PBEsol+U run on Sc2HfO in P63/mmc finished: average DOS within approximately ±0.2 eV of the Fermi level = 0.782 states/eV per atom